Mn-substituted GaN (P63mc, Ga-site dopant fraction 2.78%, dopant concentration 1.2×10²¹ cm⁻³), neutral impurities periodically arranged on sites of 3m symmetry, undoped crystal's r2SCAN cell dimensions, no spin-orbit interaction | HSE06 on r2SCAN geometries (remark: not checked against measurements) | theoretical mean energy of the second-lowest majority-spin impurity band in the gap (above the valence band edge) 1.10 eV | theoretical bottom of the second-lowest majority-spin impurity band in the gap (above the valence band edge) 0.96 eV | theoretical top of the second-lowest majority-spin impurity band in the gap (above the valence band edge) 1.52 eV | filling of the second-lowest majority-spin impurity band in the gap 75 % | share on Mn of the second-lowest majority-spin impurity band in the gap 51 % | share on Mn's neighbors of the second-lowest majority-spin impurity band in the gap 30 %
MgZnO2:Mo (Pmc2₁, No. 26) with Mo substituting for 3.12% of the Mg (6.6×10²⁰ cm⁻³), ordered alloy, periodic array of neutral dopants, at the undoped r2SCAN lattice, site symmetry 1, no spin-orbit coupling | TASK on r2SCAN geometries (remark: not checked against measurements; another form is close in energy, and other methods may prefer it; dopant states pin the Fermi level, so the carrier count is an estimate) | theoretical mean energy of the second-lowest majority-spin impurity band in the gap (above the valence band edge) 2.49 eV | theoretical bottom of the second-lowest majority-spin impurity band in the gap (above the valence band edge) 2.49 eV | theoretical top of the second-lowest majority-spin impurity band in the gap (above the valence band edge) 2.49 eV | filling of the second-lowest majority-spin impurity band in the gap 100 % | share on Mo of the second-lowest majority-spin impurity band in the gap 77 % | share on Mo's neighbors of the second-lowest majority-spin impurity band in the gap 16 %
heavily Zn-doped 4H-SiC (P6_3mc) with 2.78% substitution on the C sublattice (1.3×10²¹ cm⁻³), periodic supercell, dopant charge state q = 0, h site next to 4 Si, undoped r2SCAN cell parameters, site point group 3m, SOC not included | HSE06 on r2SCAN geometries (remark: not checked against measurements; another form is close in energy, and other methods may prefer it) | theoretical mean energy of the second-lowest majority-spin impurity band in the gap (above the valence band edge) 1.53 eV | theoretical bottom of the second-lowest majority-spin impurity band in the gap (above the valence band edge) 1.26 eV | theoretical top of the second-lowest majority-spin impurity band in the gap (above the valence band edge) 1.87 eV | filling of the second-lowest majority-spin impurity band in the gap 100 % | share on Zn of the second-lowest majority-spin impurity band in the gap 27 % | share on Zn's neighbors of the second-lowest majority-spin impurity band in the gap 29 %
rutile GeO2 (P42/mnm) with Mo on 2.08% of the Ge sites (7.5×10²⁰ cm⁻³), periodic array of neutral dopants, at the undoped r2SCAN lattice, no spin-orbit coupling | LAK on r2SCAN geometries (remark: not checked against measurements) | theoretical mean energy of the second-lowest majority-spin impurity band in the gap (above the valence band edge) 1.92 eV | theoretical bottom of the second-lowest majority-spin impurity band in the gap (above the valence band edge) 1.92 eV | theoretical top of the second-lowest majority-spin impurity band in the gap (above the valence band edge) 1.93 eV | filling of the second-lowest majority-spin impurity band in the gap 100 % | share on Mo of the second-lowest majority-spin impurity band in the gap 70 % | share on Mo's neighbors of the second-lowest majority-spin impurity band in the gap 21 %
Zn2SnO4 (P4122) doped to 3.1×10²¹ cm⁻³ with Ta on the Zn sublattice (12.5% of sites), ordered neutral dopants, site CN = 6 (O neighbors), undoped-host lattice (r2SCAN), site sym. 1, w/o SOC | HSE06 on r2SCAN geometries (remark: not checked against measurements) | theoretical mean energy of the second-lowest majority-spin impurity band in the gap (above the valence band edge) 2.38 eV | theoretical bottom of the second-lowest majority-spin impurity band in the gap (above the valence band edge) 1.64 eV | theoretical top of the second-lowest majority-spin impurity band in the gap (above the valence band edge) 2.62 eV | filling of the second-lowest majority-spin impurity band in the gap 100 % | share on Ta of the second-lowest majority-spin impurity band in the gap 8 % | share on Ta's neighbors of the second-lowest majority-spin impurity band in the gap 39 %
InAlP2 (space group P-4m2) with 12.5% of the In atoms replaced by C (1.4×10²¹ cm⁻³), ordered alloy, periodic neutral dopants, undoped r2SCAN lattice, site symmetry m, no SOC | r2SCAN (remark: not checked against measurements; another form is close in energy, and other methods may prefer it) | theoretical mean energy of the second-lowest majority-spin impurity band in the gap (above the valence band edge) 1.70 eV | theoretical bottom of the second-lowest majority-spin impurity band in the gap (above the valence band edge) 1.25 eV | theoretical top of the second-lowest majority-spin impurity band in the gap (above the valence band edge) 1.95 eV | filling of the second-lowest majority-spin impurity band in the gap 0.0 % | share on C of the second-lowest majority-spin impurity band in the gap 13 % | share on C's neighbors of the second-lowest majority-spin impurity band in the gap 29 %